Within r2SCAN with HSE06 band edges, a phosphorus substitutional on selenium in ullmannite-type BiIrSe is found to have a (0/-1) defect level above the top of the valence band of 0.01 eV and a (0/-1) defect level below the bottom of the conduction band of 1.17 eV.

A fluorine substitutional on sulfur in HgIn4P4S (space group R3m, rhombohedral) was studied in r2SCAN+rVV10 with HSE06 band edges (remark: further charges may be stable), where its (+1/-1) defect level above the top of the valence band equals 1.14 eV and its (+1/-1) defect level below the bottom of the conduction band equals 0.03 eV.

Interstitial yttrium in Ba2Y2O5 (space group C2/m, monoclinic) was studied in DD-RSH-CAM, where its (+3/+2) defect level above the top of the valence band equals 5.10 eV and its (+3/+2) defect level below the bottom of the conduction band equals 0.62 eV.

Antisite copper on the calcium sublattice in CaCu2O4 (space group I41/a, tetragonal) was studied in r2SCAN with HSE06 band edges, where its (0/-1) defect level above the top of the valence band equals 1.98 eV and its (0/-1) defect level below the bottom of the conduction band equals 0.29 eV.

Within r2SCAN with HSE06 band edges, a hydrogen interstitial defect in Cu2Al2SeS3 (space group C2, monoclinic) (remark: further charges may be stable) is found to have a (+1/-1) defect level above the top of the valence band of 1.18 eV and a (+1/-1) defect level below the bottom of the conduction band of 1.67 eV.

Within HSE06, Ag vacancy in Ag2SnSe3 (space group Imm2) is found to have a (0/-1) defect level above the top of the valence band of 0.08 eV and a (0/-1) defect level below the bottom of the conduction band of 0.03 eV.

Within DD-RSH-CAM, interstitial H in Zn2WO4 (space group C2/c) is found to have a (+1/0) defect level above the top of the valence band of 1.32 eV, a (+1/0) defect level below the bottom of the conduction band of 0.79 eV, a (0/-1) defect level above the top of the valence band of 1.94 eV and a (0/-1) defect level below the bottom of the conduction band of 0.17 eV.

A selenium vacancy defect in Cd3SeS2 (space group Fdd2, orthorhombic) was studied in r2SCAN+rVV10 with HSE06 band edges (remark: further charges may be stable), where its (+2/0) defect level above the top of the valence band equals 1.01 eV and its (+2/0) defect level below the bottom of the conduction band equals 0.88 eV.

Antisite selenium on the sulfur sublattice in ordered Bi2Se1.5S1.5 (space group Pmc21, orthorhombic) (site 2b at 0.5 0.45 0.27) was studied in r2SCAN+rVV10 with HSE06 band edges (remark: further charges may be stable), where its (+2/0) defect level above the top of the valence band equals 0.37 eV and its (+2/0) defect level below the bottom of the conduction band equals 1.31 eV.

Within DD-RSH-CAM, F on S's site in Cd4Se3S (space group Pmn21) is found to have a (+1/0) defect level above the top of the valence band of 2.23 eV and a (+1/0) defect level below the bottom of the conduction band of 0.02 eV.

Mg on Hf's site next to interstitial Li in monoclinic HfO2 (space group P21/c) was studied in HSE06 (remark: at or just beyond a band edge in HSE06), where its (-1/-2) defect level above the top of the valence band equals 5.80 eV and its (-1/-2) defect level below the bottom of the conduction band equals -0.11 eV.

An arsenic substitutional on sulfur in DyPS4 (space group I41/acd, tetragonal) (site 32g at 0.09 0.11 0.0) was studied in HSE06 (remark: 4f levels left out), where its (+3/+1) defect level above the top of the valence band equals 0.22 eV, its (+3/+1) defect level below the bottom of the conduction band equals 2.99 eV, its (+1/-1) defect level above the top of the valence band equals 1.71 eV and its (+1/-1) defect level below the bottom of the conduction band equals 1.50 eV.